DFT results

At the MACE-MPA-0 (machine-learned potential) level, TiVCo₂Sb₂ (space group #115) shows a bulk modulus B of 165 GPa.

At the MACE-MPA-0 (machine-learned potential) level, SiGe9 (space group I-4m2) shows a bulk modulus B of 75 GPa.

At the MACE-MPA-0 (machine-learned potential) level, MgOsO₄ (space group #13) shows a bulk modulus B of 114 GPa.

According to PET-OMAD-S (machine-learned potential), Ca₂Pt₃Cu (space group #166) has a bulk modulus B of 122 GPa.

At the PBEsol level, CrAu₅ (space group #65) shows a bulk modulus B of 164 GPa.

According to MACE-MPA-0 (machine-learned potential), SrZn₂P₂ (space group #139) has a bulk modulus B of 51 GPa.

At the r²SCAN level, LaSeF (space group #187) shows a bulk modulus B of 86 GPa.

According to HSE06, RuAgGaAl (space group #216) has a bulk modulus B of 161 GPa.

According to PBEsol, Sr3Ga4 (space group Immm) has a bulk modulus B of 37 GPa.

According to PBEsol, CsCuClBr (space group #63) has a bulk modulus B of 23 GPa.

At the PBEsol level, CoPt₃Al₄ (space group #146) shows a bulk modulus B of 194 GPa.

At the PET-OMat-S (machine-learned potential) level, Ba₂FeSbO₆ (space group #225) (remark: not the ground state) shows a bulk modulus B of 135 GPa.

At the PBEsol level, MnIr7 (space group Fm-3m) (remark: not the ground state) shows a bulk modulus B of 345 GPa.

According to HSE06, AuGeSb (space group #198) has a bulk modulus B of 89 GPa.

According to PBEsol, ordered CdSi₀.₅Ge₀.₅P₀.₅As₁.₅ (space group #1) has a bulk modulus B of 67 GPa.

At the PBEsol level, CaMg₅Sb₄ (space group #164) shows a bulk modulus B of 44 GPa.